First-principles data

Q: What does r2SCAN meta-GGA give for substitutional P on Ti sites at the (101) twin boundary of C54-TiSi<sub>2</sub> (substituting on the most open Ti site, one solute atom per 0.80 nm², with a the shortest axis and c the longest) (remark: not checked against measurements)?
A: The solute binding energy relative to a substitutional site in bulk TiSi<sub>2</sub>, negative if bound is -0.56 eV.

Task: estimate the r2SCAN meta-GGA result for Ni substituting for Si at the coincidence interface of C54 TiSi<sub>2</sub>(001) with Si-terminated 3C-SiC(111) (substitution for Si, distance to interface plane 3.2 Å, 1 solute/0.59 nm², 3:7 surface cells, twisted by 10.7°, SiC strained by 1.6% and 1% in plane, shortest axis a and longest c) (remark: not checked against measurements; an idealized interface, with no sites tried inside the SiC).
Answer: solute binding energy relative to a substitutional site in bulk TiSi<sub>2</sub>, negative if bound -1.49 eV

Task: estimate the r2SCAN meta-GGA result for Ru substituting for Si at the coincidence interface of C54 TiSi2(001) with Ti-terminated TiN(111) (substituting for Si 1.1 Å from the interface plane, one solute atom per 1.38 nm², matched at 7:19 surface cells, rotated by 4.2°, TiN strained by -3.1% and -3.6%, with a the shortest axis and c the longest) (remark: not checked against measurements; an idealized interface, with no sites tried inside the TiN; may depend strongly on the coverage; the host has moments that may be an artifact; the interface was relaxed in a higher electronic state).
Answer: solute binding energy relative to a substitutional site in bulk TiSi<sub>2</sub>, negative if bound -1.71 eV